Simulation summary

Co₃Os on top of a-HfSiO₄
functional: r2SCAN
remark: a learned potential made the glass
vacuum work function of the separated metal slab: 4.381 eV
unrelaxed work of adhesion: 1.141 J m-2

largely disordered BaZr on top of a-ZrO₂, interfacial oxygen 7 nm⁻²
functional: r2SCAN
remark: a learned potential made the glass
vacuum work function of the separated metal slab: 2.678 eV

crystalline ScY on top of a-Al₂O₃
functional: r2SCAN
remark: a learned potential made the glass
vacuum work function of the separated metal slab: 3.082 eV
unrelaxed work of adhesion: 4.849 J m-2

crystalline HfZr on top of a-HfO₂, interfacial oxygen 2 nm⁻²
functional: r2SCAN
remark: a learned potential made the glass
vacuum work function of the separated metal slab: 3.891 eV
unrelaxed work of adhesion: 3.884 J m-2

largely disordered Al3Ti on amorphous HfO2 with 7 O/nm² between them
functional: r2SCAN
remark: a learned potential made the glass
vacuum work function of the separated metal slab: 4.429 eV

crystalline Hf3YC4 on amorphous ZrO2 with 7 O/nm² between them
functional: r2SCAN
remark: a learned potential made the glass
vacuum work function of the separated metal slab: 5.114 eV

crystalline NiRe on top of a-Al₂O₃, interfacial oxygen 4.5 nm⁻²
functional: r2SCAN
remark: a learned potential made the glass
vacuum work function of the separated metal slab: 5.662 eV
unrelaxed work of adhesion: 2.189 J m-2

largely disordered Au3Re on amorphous Al2O3 with 4.5 O/nm² between them
functional: r2SCAN
remark: a learned potential made the glass
vacuum work function of the separated metal slab: 6.016 eV